Simulation summary

the reaction CuI* → Cu* + I* on Al/Cu-terminated θ-CuAl2(101) by harmonic transition-state theory on RPBE//rev-vdW-DF2 -> log10 of the forward rate constant in s⁻¹ (200 °C) 11.8, log10 of the forward rate constant in s⁻¹ (300 °C) 11.9, log10 of the forward rate constant in s⁻¹ (400 °C) 11.9, log10 of the backward rate constant in s⁻¹ (300 °C, per site at unit coverages) 10.8, log10 of the reaction probability per collision from the gas (300 °C) 0.0
reaction ScCp3* → Sc(cyclo[CCHCHCHCH])Cp2* + H* on Al/Sc-terminated Al3Sc(111) precovered with 6.9 H per nm², 2.03 nm² of surface per periodic cell by harmonic transition-state theory on RPBE//rev-vdW-DF2 (remark: the surface itself rearranges; the search may have missed a lower arrangement of the layer; only an estimate, as no saddle converged; may be too fast, as any rise to the separated fragments isn't counted) -> log10 of the forward rate constant in s⁻¹ (200 °C) 2.1, log10 of the forward rate constant in s⁻¹ (300 °C) 3.9, log10 of the forward rate constant in s⁻¹ (400 °C) 5.2
SiHF₃* → SiHF₂* + F* on Si-terminated HfSi(210) (b < c < a) by harmonic transition-state theory on RPBE//rev-vdW-DF2 -> log10 of the forward rate constant in s⁻¹ (200 °C) 9.5, log10 of the forward rate constant in s⁻¹ (300 °C) 10.1, log10 of the forward rate constant in s⁻¹ (400 °C) 10.5, log10 of the backward rate constant in s⁻¹ (300 °C, per site at unit coverages) 7.4, log10 of the reaction probability per collision from the gas (300 °C) -4.2
surface reaction Al(CH₃)₃* → Al(CH₃)₂* + CH₃* on the (111) facet of Rh precovered with 1.3 acac nm⁻², 1.57 nm² cell, acac: acetylacetonate by harmonic transition-state theory on optB88-vdW//rev-vdW-DF2 (remark: the same calculation in rev-vdW-DF2 missed its lab check on clean surfaces' barriers; may be too fast, as any rise to the separated fragments isn't counted) -> log10 of the forward rate constant in s⁻¹ (200 °C) 13.0, log10 of the forward rate constant in s⁻¹ (300 °C) 12.9, log10 of the forward rate constant in s⁻¹ (400 °C) 12.8, log10 of the reaction probability per collision from the gas (300 °C, if the layer doesn't block it) 0.0
reaction MoCp2Cl2* → MoCp2Cl* + Cl* on Mo(110) precovered with 11.4 O per nm², 1.75 nm² of surface per periodic cell by harmonic transition-state theory on RPBE//rev-vdW-DF2 (remark: the layer has a lower arrangement that the search missed; the barrier may be far too high, as the path may not begin at the reactant's lowest pose; the layer rearranges into a higher form than its reference, and a lower one may exist; no saddle was found on the path; may be too fast, as any rise to the separated fragments isn't counted) -> log10 of the forward rate constant in s⁻¹ (200 °C) 8.2, log10 of the forward rate constant in s⁻¹ (300 °C) 9.3, log10 of the forward rate constant in s⁻¹ (400 °C) 10.0
bond-breaking step that turns adsorbed HfHNF into adsorbed HfNF plus hydrogen adatom on Hf/N-terminated HfN(100) by harmonic transition-state theory on optB88-vdW//rev-vdW-DF2 (remark: the same calculation in rev-vdW-DF2 missed its lab check on barriers) -> log10 of the forward rate constant in s⁻¹ (200 °C) 3.6, log10 of the forward rate constant in s⁻¹ (300 °C) 5.4, log10 of the forward rate constant in s⁻¹ (400 °C) 6.6, log10 of the backward rate constant in s⁻¹ (300 °C, per site at unit coverages) 9.0
reaction MoCp2* → Mo(Cp)* + (Cp)* on Mo/Si-terminated tetragonal MoSi2(110) by harmonic transition-state theory on rev-vdW-DF2 (remark: this method missed its lab check on barriers) -> log10 of the forward rate constant in s⁻¹ (200 °C) 6.2, log10 of the forward rate constant in s⁻¹ (300 °C) 7.5, log10 of the forward rate constant in s⁻¹ (400 °C) 8.4, log10 of the backward rate constant in s⁻¹ (300 °C, per site at unit coverages) 8.2
the reaction Zr(CH3)(Cp)* → Zr(CH3)* + (Cp)* on Al-terminated D023-ZrAl3(110) by harmonic transition-state theory on rev-vdW-DF2 (remark: this method missed its lab check on barriers) -> log10 of the forward rate constant in s⁻¹ (200 °C) -10.6, log10 of the forward rate constant in s⁻¹ (300 °C) -6.2, log10 of the forward rate constant in s⁻¹ (400 °C) -3.1, log10 of the backward rate constant in s⁻¹ (300 °C, per site at unit coverages) 4.3
reaction Ru(cymene)(chd)* → Ru(cyclo[CH2CHCHCHCHCH])(cymene)* + H* on Ru(10-15), chd: 1,3-cyclohexadiene, cymene: p-cymene by harmonic transition-state theory on r2SCAN+rVV10//rev-vdW-DF2 (remark: the same calculation in rev-vdW-DF2 missed its lab check on barriers; an adsorbate's ring lies on the surface, and has nearly left its metal) -> log10 of the forward rate constant in s⁻¹ (200 °C) 13.0, log10 of the forward rate constant in s⁻¹ (300 °C) 13.1, log10 of the forward rate constant in s⁻¹ (400 °C) 13.1, log10 of the backward rate constant in s⁻¹ (300 °C, per site at unit coverages) 6.5
breakdown of CH₂OH already adsorbed on Co/Si-terminated CoSi₂(110) into CH₂* and OH* by harmonic transition-state theory on r2SCAN+rVV10//rev-vdW-DF2 (remark: the same calculation in rev-vdW-DF2 missed its lab check on barriers) -> log10 of the forward rate constant in s⁻¹ (200 °C) 9.0, log10 of the forward rate constant in s⁻¹ (300 °C) 9.8, log10 of the forward rate constant in s⁻¹ (400 °C) 10.3, log10 of the backward rate constant in s⁻¹ (300 °C, per site at unit coverages) -5.2
elementary step HCOOH* → HCOO* + H* on F-covered Ir(211) with 12.8 preadsorbed F atoms per nm², 1.09 nm² of surface per periodic cell by harmonic transition-state theory on RPBE//rev-vdW-DF2 (remark: the barrier may be too high, as the path starts above the reactants' lowest state; the layer rearranges into a higher form than its reference, and a lower one may exist) -> log10 of the forward rate constant in s⁻¹ (200 °C) -13.9, log10 of the forward rate constant in s⁻¹ (300 °C) -9.2, log10 of the forward rate constant in s⁻¹ (400 °C) -5.9, log10 of the backward rate constant in s⁻¹ (300 °C, per site at unit coverages) 3.1, log10 of the reaction probability per collision from the gas (300 °C, if the layer doesn't block it) -25.0
SiI₄* → SiI₃* + I* step on ZrSi₂(021) with Si termination and axes c < a < b by harmonic transition-state theory on RPBE//rev-vdW-DF2 (remark: it probably has a faster way to split) -> log10 of the forward rate constant in s⁻¹ (200 °C) 11.0, log10 of the backward rate constant in s⁻¹ (300 °C, per site at unit coverages) 1.1
Si₂Cl₆* → 2 SiCl₃* at the Ni/Si-terminated NiSi(111) surface covered beforehand by 1.7 CH₂CHCH₂ per square nanometre, 1.16 nm² of surface per periodic cell by harmonic transition-state theory on rev-vdW-DF2 (remark: this method missed its lab check on clean surfaces' barriers; the layer rearranges into a higher form than its reference, and a lower one may exist; DFT didn't follow the whole path; may be too fast, as any rise to the separated fragments isn't counted) -> log10 of the forward rate constant in s⁻¹ (200 °C) 0.2, log10 of the forward rate constant in s⁻¹ (300 °C) 2.3, log10 of the forward rate constant in s⁻¹ (400 °C) 3.7, log10 of the reaction probability per collision from the gas (300 °C, if the layer doesn't block it) -9.7
surface reaction Al(CH₃)F_ads → AlF_ads + CH₃_ads over Pt(111) by harmonic transition-state theory on RPBE//rev-vdW-DF2 (remark: a bond is so stretched that an adsorbate may be little more than its pieces) -> log10 of the forward rate constant in s⁻¹ (200 °C) 12.6, log10 of the forward rate constant in s⁻¹ (300 °C) 12.5, log10 of the forward rate constant in s⁻¹ (400 °C) 12.5
CH₃C(C)O* → CH₃CC* + O* on the Si-terminated MnP-type RhSi(011) surface (b < a < c setting) with 15.2 Si nm⁻² preadsorbed, 1.58 nm² of surface per periodic cell by harmonic transition-state theory on RPBE//rev-vdW-DF2 (remark: the surface itself rearranges; the barrier may be too high, as the path starts above the reactants' lowest state) -> log10 of the forward rate constant in s⁻¹ (200 °C) -4.2, log10 of the forward rate constant in s⁻¹ (300 °C) -1.3, log10 of the forward rate constant in s⁻¹ (400 °C) 0.8
reaction C2H5* → C2H4* + H* on Al-terminated Al3Ta(110) precovered with 4.3 C2H5 per nm², 1.4 nm² of surface per periodic cell by harmonic transition-state theory on RPBE//rev-vdW-DF2 -> log10 of the forward rate constant in s⁻¹ (200 °C) 0.6, log10 of the forward rate constant in s⁻¹ (300 °C) 2.7, log10 of the forward rate constant in s⁻¹ (400 °C) 4.2, log10 of the backward rate constant in s⁻¹ (300 °C, per site at unit coverages) -3.0
the reaction cyclo[C(CH2CH2)CHCHCHCH]* → cyclo[C(CHCH2)CHCHCHCH]* + H* on Al/Ru-terminated RuAl(110) by harmonic transition-state theory on optB88-vdW//rev-vdW-DF2 (remark: the same calculation in rev-vdW-DF2 missed its lab check on barriers) -> log10 of the forward rate constant in s⁻¹ (200 °C) 10.6, log10 of the forward rate constant in s⁻¹ (300 °C) 10.9, log10 of the forward rate constant in s⁻¹ (400 °C) 11.2, log10 of the backward rate constant in s⁻¹ (300 °C, per site at unit coverages) 4.8
CH₂C(CH)O* → CH₂C(C)O* + H* on Al/Cu-terminated η2-CuAl(001) (axes b < c < a) by harmonic transition-state theory on RPBE//rev-vdW-DF2 -> log10 of the forward rate constant in s⁻¹ (200 °C) -2.0, log10 of the forward rate constant in s⁻¹ (300 °C) 0.6, log10 of the forward rate constant in s⁻¹ (400 °C) 2.5, log10 of the backward rate constant in s⁻¹ (300 °C, per site at unit coverages) 4.6
reaction Ni(CH2CHCH2)(Cp)* → Ni(CH2CHCH)(Cp)* + H* on Al/Ni-terminated NiAl(110) precovered with 12.8 Al per nm², 0.94 nm² of surface per periodic cell by harmonic transition-state theory on RPBE//rev-vdW-DF2 (remark: the surface itself rearranges; may be too fast, as any rise to the separated fragments isn't counted) -> log10 of the forward rate constant in s⁻¹ (200 °C) 3.4, log10 of the forward rate constant in s⁻¹ (300 °C) 5.1, log10 of the forward rate constant in s⁻¹ (400 °C) 6.2, log10 of the reaction probability per collision from the gas (300 °C) -7.4
surface Rh(CH₂CHCH₂)(CH₂CHCH) splitting into Rh(CH₂CHCH₂) and CH₂CHCH, all adsorbed, on Al/Rh-terminated RhAl(110) precovered with 3.0 I per nm², 1.01 nm² of surface per periodic cell by harmonic transition-state theory on optB88-vdW//rev-vdW-DF2 (remark: the same calculation in rev-vdW-DF2 missed its lab check on clean surfaces' barriers; the barrier may be too high, as the path starts above the reactants' lowest state; the saddle has no imaginary mode on a rigid slab; the barrier may be too low, as DFT didn't follow the whole path) -> log10 of the forward rate constant in s⁻¹ (200 °C) -1.7, log10 of the forward rate constant in s⁻¹ (300 °C) 0.9, log10 of the forward rate constant in s⁻¹ (400 °C) 2.7, log10 of the backward rate constant in s⁻¹ (300 °C, per site at unit coverages) 2.3
the reaction SiF3* → SiF2* + F* on Si/Ti-terminated Ti5Si3(0001) by harmonic transition-state theory on r2SCAN+rVV10//rev-vdW-DF2 (remark: the same calculation in rev-vdW-DF2 missed its lab check on barriers; run without spin, with rev-vdW-DF2's change with spin added; the program warned about an electronic state) -> log10 of the forward rate constant in s⁻¹ (200 °C) 0.1, log10 of the forward rate constant in s⁻¹ (300 °C) 2.5, log10 of the forward rate constant in s⁻¹ (400 °C) 4.1, log10 of the backward rate constant in s⁻¹ (300 °C, per site at unit coverages) -4.5
reaction Al(Me-amd)(C2H5)* → Al(Me-amd)* + C2H5* on Al-terminated Ni2Al3(10-11), Me-amd: N,N'-dimethylacetamidinate by harmonic transition-state theory on RPBE//rev-vdW-DF2 (remark: the barrier may be far too high, as the top wasn't joined to the reactant; no saddle, as the path falls straight to the products) -> log10 of the forward rate constant in s⁻¹ (200 °C) 5.7, log10 of the forward rate constant in s⁻¹ (300 °C) 7.4, log10 of the forward rate constant in s⁻¹ (400 °C) 8.5, log10 of the backward rate constant in s⁻¹ (300 °C, per site at unit coverages) 11.2
reaction Co(tmeda)Cl2* → Co(CH3N(CH2)CH2CH2N(CH3)CH3)Cl2* + H* on Co/Si-terminated CoSi(100) precovered with 2.6 N(CH3)2 per nm², 1.56 nm² cell, tmeda: tetramethylethylenediamine by harmonic transition-state theory on r2SCAN+rVV10//rev-vdW-DF2 (remark: the same calculation in rev-vdW-DF2 missed its lab check on clean surfaces' barriers; the energy of spin polarization is rev-vdW-DF2's; an adsorbed state may be short-lived; the barrier may be far too high, as the path may not begin at the reactant's lowest pose; the slab's lower magnetic state isn't used; may be too fast, as any rise to the separated fragments isn't counted) -> log10 of the forward rate constant in s⁻¹ (200 °C) -1.1, log10 of the forward rate constant in s⁻¹ (300 °C) 1.4, log10 of the forward rate constant in s⁻¹ (400 °C) 3.2
the reaction Ni(CH2CHCH2)2* → Ni(CH2CHCH2)* + CH2CHCH2* on Ni-terminated δ-Ni2Si(100) (axes b < a < c) precovered with 22.9 Ni per nm², 1.05 nm² cell by harmonic transition-state theory on rev-vdW-DF2 (remark: this method missed its lab check on clean surfaces' barriers; close to its periodic image, so may depend on the cell's size; an adsorbed state may be short-lived; no saddle, as the path falls straight to the products; may be too fast, as any rise to the separated fragments isn't counted) -> log10 of the forward rate constant in s⁻¹ (200 °C) 11.0, log10 of the forward rate constant in s⁻¹ (300 °C) 11.2, log10 of the forward rate constant in s⁻¹ (400 °C) 11.4